reaction Ir(EtCp)(CO)2* + O* → Ir(EtCp)(CO)* + CO2* on Ir(111) by harmonic transition-state theory on optB88-vdW//rev-vdW-DF2 (remark: the same calculation in rev-vdW-DF2 missed its lab check on barriers; an adsorbate's ring lies on the surface, and has nearly left its metal; only an estimate, as no saddle converged) -> log10 of the forward rate coefficient in s⁻¹ per surface site at 200 °C, for unit coverages of the reactants 7.2, log10 of the forward rate coefficient in s⁻¹ per surface site at 300 °C, for unit coverages of the reactants 8.4, log10 of the forward rate coefficient in s⁻¹ per surface site at 400 °C, for unit coverages of the reactants 9.3
reaction Al(C2H5)3* → Al(C2H5)2* + C2H5* on Al-terminated θ-CuAl2(001) precovered with 3.3 (Cp) per nm², periodic surface cell of 1.83 square nanometres by harmonic transition-state theory on rev-vdW-DF2 (remark: this method missed its lab check on clean surfaces' barriers; the surface itself rearranges; the layer rearranges into a higher form than its reference, and a lower one may exist; the search may have missed a lower arrangement of the layer; the barrier may be far too high, as the top wasn't joined to the reactant; getting through the layer probably has a higher barrier; no saddle, as the path falls straight to the products; may be too fast, as any rise to the separated fragments isn't counted) -> log10 of the forward rate constant in s⁻¹ at 200 °C -6.7, log10 of the forward rate constant in s⁻¹ at 300 °C -3.7, log10 of the forward rate constant in s⁻¹ at 400 °C -1.5, log10(sr) at 300 °C, with sr the reactive sticking coefficient without blocking by the layer -13.6
Al(C2H5)3* ⟶ Al(C2H5)2* + C2H5* on Al/Co-terminated CoAl(110) with a CH2CHCH2 areal density of 2.2 per nm², periodic surface cell of 0.91 square nanometres by harmonic transition-state theory on optB88-vdW//rev-vdW-DF2 (remark: the same calculation in rev-vdW-DF2 missed its lab check on clean surfaces' barriers; an adsorbed state may be short-lived; no saddle, as the path falls straight to the products; may be too fast, as any rise to the separated fragments isn't counted) -> log10 of the forward rate constant in s⁻¹ at 200 °C 8.7, log10 of the forward rate constant in s⁻¹ at 300 °C 9.1, log10 of the forward rate constant in s⁻¹ at 400 °C 9.4
the reaction SiF(CH3)2* → Si(CH3)2* + F* on Pt(111) by harmonic transition-state theory on r²SCAN+rVV10//rev-vdW-DF2 (remark: the same calculation in rev-vdW-DF2 missed its lab check on barriers) -> log10 of the forward rate constant in s⁻¹ at 200 °C -3.2, log10 of the forward rate constant in s⁻¹ at 300 °C -0.3, log10 of the forward rate constant in s⁻¹ at 400 °C 1.6, common logarithm of the rate constant of the back reaction in s⁻¹ per site, at 300 °C and unit coverages 11.4
decomposition of adsorbed SiH(CH3)3 to adsorbed SiH(CH3)2 and adsorbed CH3 on Mo(110) with 5.3 preadsorbed Br atoms per nm², periodic surface cell of 1.12 square nanometres by harmonic transition-state theory on RPBE//rev-vdW-DF2 (remark: the layer rearranges into a higher form than its reference, and a lower one may exist; only an estimate, as no saddle converged; may be too fast, as any rise to the separated fragments isn't counted; the reactant is unbound in this method, so this means little) -> log10 of the forward rate constant in s⁻¹ at 200 °C -1.6, log10 of the forward rate constant in s⁻¹ at 300 °C 0.6, log10 of the forward rate constant in s⁻¹ at 400 °C 2.1
reaction Rh(CH2CHCHCH2)(Cp)* → Rh(Cp)* + CH2CHCHCH2* on Rh(211) precovered with 7.3 CO per nm², periodic surface cell of 1.78 square nanometres by harmonic transition-state theory on rev-vdW-DF2 (remark: this method missed its lab check on clean surfaces' barriers; the saddle has no imaginary mode on a rigid slab; a lower path may have been missed; may be too fast, as any rise to the separated fragments isn't counted) -> log10 of the forward rate constant in s⁻¹ at 200 °C 10.5, log10 of the forward rate constant in s⁻¹ at 300 °C 10.8, log10 of the forward rate constant in s⁻¹ at 400 °C 11.0, log10(sr) at 300 °C, with sr the reactive sticking coefficient without blocking by the layer 0.0
CH3CH(CH3)NCCH3* → CH3CH(CH3)NCCH2* + H*, Al/Cu-terminated η2-CuAl(001), axes b < c < a by harmonic transition-state theory on r²SCAN+rVV10//rev-vdW-DF2 (remark: the same calculation in rev-vdW-DF2 missed its lab check on barriers) -> log10 of the forward rate constant in s⁻¹ at 200 °C 0.8, log10 of the forward rate constant in s⁻¹ at 300 °C 2.8, log10 of the forward rate constant in s⁻¹ at 400 °C 4.2, common logarithm of the rate constant of the back reaction in s⁻¹ per site, at 300 °C and unit coverages 4.6
the reaction MoOCl4* + H* → MoOCl3* + HCl* on Si-terminated tetragonal MoSi2(112) precovered with 7.3 H per nm², 1.24 nm² cell by harmonic transition-state theory on r²SCAN+rVV10//rev-vdW-DF2 (remark: the same calculation in rev-vdW-DF2 missed its lab check on clean surfaces' barriers; the layer rearranges into a higher form than its reference, and a lower one may exist; the surface itself rearranges; the barrier may be too low, as DFT didn't follow the whole path; DFT didn't follow the whole path; may be too fast, as any rise to the separated fragments isn't counted; further bonds break past the saddle) -> log10 of the forward rate coefficient in s⁻¹ per surface site at 200 °C, for unit coverages of the reactants -8.7, log10 of the forward rate coefficient in s⁻¹ per surface site at 300 °C, for unit coverages of the reactants -4.9, log10 of the forward rate coefficient in s⁻¹ per surface site at 400 °C, for unit coverages of the reactants -2.2
SiFI* dissociation to SiF* + I* on the CoSi2(110) surface exposing both Co and Si by harmonic transition-state theory on optB88-vdW//rev-vdW-DF2 (remark: the same calculation in rev-vdW-DF2 missed its lab check on barriers) -> log10 of the forward rate constant in s⁻¹ at 200 °C 9.5, log10 of the forward rate constant in s⁻¹ at 300 °C 10.0, log10 of the forward rate constant in s⁻¹ at 400 °C 10.4, common logarithm of the rate constant of the back reaction in s⁻¹ per site, at 300 °C and unit coverages 6.0
reaction Al(N(CH3)2)(iPr-amd)* → Al(N(CH3)2)* + iPr-amd* on Al-terminated NiAl(100), iPr-amd: N,N'-diisopropylacetamidinate by harmonic transition-state theory on rev-vdW-DF2 (remark: this method missed its lab check on barriers) -> log10 of the forward rate constant in s⁻¹ at 200 °C 7.6, log10 of the forward rate constant in s⁻¹ at 300 °C 8.6, log10 of the forward rate constant in s⁻¹ at 400 °C 9.3, common logarithm of the rate constant of the back reaction in s⁻¹ per site, at 300 °C and unit coverages 3.3
the reaction CuO(cod)* → CuO* + cod* on Cu(111), cod: 1,5-cyclooctadiene by harmonic transition-state theory on optB88-vdW//rev-vdW-DF2 (remark: the same calculation in rev-vdW-DF2 missed its lab check on barriers; the saddle has no imaginary mode on a rigid slab) -> log10 of the forward rate constant in s⁻¹ at 200 °C 2.5, log10 of the forward rate constant in s⁻¹ at 300 °C 4.4, log10 of the forward rate constant in s⁻¹ at 400 °C 5.8, common logarithm of the rate constant of the back reaction in s⁻¹ per site, at 300 °C and unit coverages 12.2
reaction Si2Cl6* → 2 SiCl3* on Ni/Si-terminated NiSi(111) precovered with 1.9 Me-amd per nm², 1.54 nm² cell, Me-amd: N,N'-dimethylacetamidinate by harmonic transition-state theory on RPBE//rev-vdW-DF2 (remark: the search may have missed a lower arrangement of the layer; only an estimate, as no saddle converged; may be too fast, as any rise to the separated fragments isn't counted; the reactant is unbound in this method, so this means little) -> log10 of the forward rate constant in s⁻¹ at 200 °C -0.8, log10 of the forward rate constant in s⁻¹ at 300 °C 1.5, log10 of the forward rate constant in s⁻¹ at 400 °C 3.1